{"compound": "BaNb₂O₃(PO₄)₂", "space_group": "R3̄m", "method": "r2SCAN", "me* (DOS) [m_0]": 1.5, "conduction-band effective DOS at 300 K [per cm³]": 4.4e+19, "energy distance from the lowest conduction band to the next [eV]": 0.14, "hole mass [m_0]": 2.2, "density-of-states mass md* for holes [m_0]": 7.2, "effective valence band density of states (300 K) [per cm³]": 4.8e+20}